| Formula | Case | Theory | Remark | Result |
|---|---|---|---|---|
| Σ25(534) symmetric tilt grain boundary about the [11$\bar{2}$] axis in body-centered cubic niobium | - | r2SCAN meta-GGA | not checked against measurements; may depend on the cell's size | separation energy 4.02 J m-2 |
| amorphous form of InGaZnO$_4$ | Zn atom (bonded to 4 O; 2.58 Å from the defect) at interstitial H (charge -1; as H on metal; nearest metals Zn at 1.6 Å, In at 1.9 Å, Zn at 2.6 Å, Ga at 3.0 Å and In at 3.3 Å) | r2SCAN meta-GGA | such values missed their lab check; a learned potential made the glass; usually not the lowest form at this charge | C_Q(⁶⁷Zn) 42.9 MHz; asymmetry parameter of the nuclear quadrupole interaction 0.81 |
| Si | Cu-Zn pair ($\mathrm{Cu_{i}}$–$\mathrm{Zn_{Si}}$), charge 0, spin 1/2, about Cs symmetry, nucleus: Si with 4 Si at 2.35 to 2.36 Å, 3.86 Å from the atom with the most spin, mean of 2 alike | DD-PBE0 on HSE06 geometries | the isotropic part lacks core polarization | A$_{iso}$(²⁹Si) -9.08 MHz; ²⁹Si anisotropic hyperfine parameter b (with A∥ = a + 2b) -3.60 MHz |
| Hf(OH)$_4$(H$_2$O)$_2$ + C$_3$H$_7$NO$_2$ = Hf(C$_3$H$_6$NO$_2$)(OH)$_3$(H$_2$O) + 2 H$_2$O (aqueous) | ligand, in any protonation state: β-alaninate | PBE0-D3(BJ)/SMD//B3LYP-D4 with 12 explicit outer waters | not checked against measurements, and ωB97M-V/SMD's mean absolute error on binding constants is 1.8 log units | log10(K$_{eq}$) at T = 25 °C 2.1 |